Calculated properties

Crystal	Space group	System	Functional	Result
cubic MgIr2In	Fm-3m	-	HSEsol	electronic DOS in a window of about ±0.4 eV centered on the Fermi energy 0.235 states/eV per atom
tetragonal MgLaPdSi2	I-4m2	(100) facet, 10.4 Å slab	DFT-LDA	WF 3.95 eV